Calculated properties

formula; symmetry; theory; lowest optical phonon at the zone centre (negative if imaginary) [cm⁻¹]
HfPtS2; R-3m; HSE06; 56.86